DFT results

Calculations on the (121) surface of Rb3NaTe2 (Ibam) with r²SCAN yield a specific surface energy of 0.19 J/m^2.
Calculations on the (110) surface of Tl2PdSe2 (Pbam) with r²SCAN yield a specific surface energy of 0.25 J/m^2.
With r²SCAN, we obtain for a (001)-oriented Nb1 Ni6 W1 surface (Pmm2) (nonmagnetic calculation) a specific surface energy of 2.45 J/m^2.
Calculations on a (11-1)-oriented niobium oxide phosphate surface (Cc) with r²SCAN yield a specific surface energy of 1.03 J/m^2.